{"formula": "gas-phase reaction MoF4(OH) → MoF3(OH) + F", "xc": "a collision-limit estimate on CCSD(T)//PBE0-D3(BJ)", "remark": "not checked against measurements", "log10 of an upper bound on the high-pressure rate constant in s⁻¹ at 200 °C": -28.0, "log10 of an upper bound on the high-pressure rate constant in s⁻¹ at 300 °C": -20.0, "log10 of an upper bound on the high-pressure rate constant in s⁻¹ at 400 °C": -14.4}